MgO (magnesium oxide) (Fm-3m), [111] tensile deformation with full transverse and shear relaxation | r²SCAN (remark: past the first instability in r2SCAN) | Mg-O bond length (most elongated bond of this type) under a tensile strain of 17.5%: 2.218 angstrom | Mg-O bond length (most elongated bond of this type) under a tensile strain of 20%: 2.241 angstrom | Mg-O bond length (most elongated bond of this type) under a tensile strain of 22.5%: 2.264 angstrom | Mg-O bond length (most elongated bond of this type) under a tensile strain of 25%: 2.287 angstrom | Mg-O bond length (most elongated bond of this type) under a tensile strain of 27.5%: 2.312 angstrom | Mg-O bond length (most elongated bond of this type) under a tensile strain of 30%: 2.336 angstrom